Computed values

rVV10 gives tetragonal Au3CaY2 (P4/mmm) a calculated Eg of 0.00 eV. HISS+SOC predicts that triclinic F2O3Te2 (P-1) has a calculated Eg of 5.38 eV. hybrid DFT (HSE06) predicts that the cubic OSn2Ti6(111) surface (Fm-3m) (14.3 Å thick film) has an E_vac − EF of 4.35 eV. DFT (r2SCAN) predicts that orthorhombic Bi2Cu2HfO4SSe (Cmcm) has a density of 9.120 g/cm^3, a mean nearest-neighbour (NN) spacing of 2.309 Å, a cell length a of 5.291 Å, a lattice parameter b of 23.41 Å, a c-axis lattice parameter of 5.284 Å and a mean bond length at the Se site for 4-fold coordination of 2.487 Å.